Computed values

Ga3PAs2 (#156), ordered P3m1 structure with 33% unlike-atom pairs
functional: GFN1-xTB (tight binding)
energy relative to the P63mc order: -0.557 meV/atom

ZrSiC2 (#156), ordered P3m1 structure with 25% unlike-atom pairs
functional: PBE
energy relative to the P63mc order: -65.11 meV/atom

PbSiC2 (#156), ordered P3m1 structure with 25% unlike-atom pairs
functional: PBE
energy relative to the P63mc order: 32.13 meV/atom

magnesium zinc oxide (MgZn2O3) (#156), ordered P3m1 structure with 33% unlike-atom pairs
functional: MACE-MPA-0+D3(BJ) (machine-learned potential)
energy relative to the P63mc order: -1.229 meV/atom

indium niobium carbide (InNbC2) (#156), ordered P3m1 structure with 12% unlike-atom pairs
functional: MACE-MPA-0 (machine-learned potential)
energy relative to the P63mc order: 20.64 meV/atom

magnesium cadmium selenide (MgCdSe2) (#156), ordered P3m1 structure with 12% unlike-atom pairs
functional: PBEsol
remark: doubtful: it includes the strain energy of another functional's geometry
energy relative to the P63mc order: 3.131 meV/atom

titanium chromium aluminum carbide (TiCrAlC) (#156), ordered P3m1 structure with 33% unlike-atom pairs
functional: PBE
remark: doubtful: it includes the strain energy of another functional's geometry
energy relative to the P63mc order: 9.784 meV/atom

Zn2SSe (#156), ordered P3m1 structure with 38% unlike-atom pairs
functional: PBE
energy relative to the P63mc order: -0.121 meV/atom

TiSiC2 (#156), ordered P3m1 structure with 12% unlike-atom pairs
functional: PBEsol
remark: doubtful: it includes the strain energy of another functional's geometry
energy relative to the P63mc order: -80.54 meV/atom

TaSSe (#164), ordered P-3m1 structure with 25% unlike-atom pairs
functional: PBE
remark: doubtful: it includes the strain energy of another functional's geometry
energy relative to the P63mc order: -0.007 meV/atom

WAsBr (P3m1)
functional: MS2
remark: doubtful: it includes the strain energy of another functional's geometry
energy relative to the P63mc order: 142.3 meV/atom

gallium aluminum nitride (Ga2AlN3) (#156), ordered P3m1 structure with 17% unlike-atom pairs
functional: PBE
remark: doubtful: it includes the strain energy of another functional's geometry
energy relative to the P63mc order: -0.943 meV/atom

WSeTe (P-3m1), P-3m1 order with 25% unlike pairs
functional: optB86b-vdW
remark: doubtful: it includes the strain energy of another functional's geometry
energy relative to the P63mc order: 4.505 meV/atom

TaSiC2 (#156), ordered P3m1 structure with 12% unlike-atom pairs
functional: PET-OMat-S (machine-learned potential)
energy relative to the P63mc order: -128.7 meV/atom